Computed values

According to PBE0-D3(BJ), gaseous Sc(NiPr2)3 has a d_Sc-N (central atom-ligand bond) of 2.032 Å, an IAO partial charge of the central Sc atom of 1.27 e and a Bader charge of the central Sc atom of 1.98 e.

According to PBE0-D3(BJ), gaseous Sc(NHMe)3 has a d_Sc-N (central atom-ligand bond) of 1.996 Å, an IAO partial charge of the central Sc atom of 1.35 e and a Bader charge of the central Sc atom of 1.98 e.

According to ωB97X-D3(BJ), ScCl3 + (CH3)2NNH2 → Sc(CH3N(CH3)NH)Cl2 + HCl (protonolysis, gas phase) has a Sc–N internuclear separation for the new bond in the first-listed product of 1.95 Å, a MBO of the newly formed Sc–N bond in product 1 of 1.25, a Hirshfeld charge of Sc in the first product of 0.60 e, a r(H–Cl) for the bond formed in the second product of 1.28 Å and a Mayer bond index for the H-Cl bond formed in the second product of 0.99.

According to B3LYP-D4/C-PCM, the first transition state in the aqueous cleavage of the Sc-N bond of Sc(OH)2(H2O)-NHSc(OH)2(H2O) (a cluster model of ScN) by F⁻ (3 further explicit waters, etchant at 1 mol/L, a path on which the metal first binds the new group; at this point: Sc-F forms) has a length of the Sc–N bond to the leaving group of 2.168 Å, a magnitude of the imaginary frequency ν‡ of 75 cm^-1, an internuclear distance of the nascent Sc–F bond of 3.085 Å and an angle θ between the incipient bond and the bond to the leaving group (LG) of 77 degrees.

According to B3LYP-D4/C-PCM, TS1 for Sc-N cleavage of Sc(OH)$_2$(H$_2$O)-NHSc(OH)$_2$(H$_2$O) (ScN cluster model) by HF + H$_3$O⁺ in aqueous solution (3 further explicit waters, etchant at 1 mol/L, its parts already together, a path on which the metal first binds the new group; at this point: Sc-F forms) has a length of the Sc–N bond to the leaving group of 2.183 Å, a magnitude of the imaginary frequency ν‡ of 114 cm^-1, an internuclear distance of the nascent Sc–F bond of 2.926 Å and an angle θ between the incipient bond and the bond to the leaving group (LG) of 93 degrees.

According to PBE0-D3(BJ), gaseous Sc(guan)3 (guan: N,N'-diisopropyl-2-dimethylamidoguanidinato) has a d_Sc-N (central atom-ligand bond) of 2.214 Å, an IAO partial charge of the central Sc atom of 1.36 e and a Bader charge of the central Sc atom of 2.10 e.

According to B3LYP-D4/C-PCM, the first transition state in the aqueous cleavage of the Sc-N bond of Sc(OH)2(H2O)-NHSc(OH)2(H2O) (a cluster model of ScN) by H2O2 (keeping its O-O bond) (3 further explicit waters, etchant at 1 mol/L, a path on which the metal first binds the new group; at this point: Sc-O forms) has a length of the Sc–N bond to the leaving group of 2.209 Å, a magnitude of the imaginary frequency ν‡ of 83 cm^-1, an internuclear distance of the nascent Sc–O bond of 3.218 Å and an angle θ between the incipient bond and the bond to the leaving group (LG) of 98 degrees.

At the B3LYP-D4/C-PCM level, Sc(OH)$_2$(H$_2$O)–NHSc(OH)$_2$(H$_2$O) in aqueous solution (before any attack on the bond shown by the dash, its lowest tautomer has a proton moved) shows a length of the Sc–N bond to the leaving group of 2.185 Å.

At the PBE0-D3(BJ) level, gaseous Sc(triaz)3 (triaz: 1,3-diisopropyltriazenido) shows a d_Sc-N (central atom-ligand bond) of 2.193 Å, an IAO partial charge of the central Sc atom of 1.27 e and a Bader charge of the central Sc atom of 2.12 e.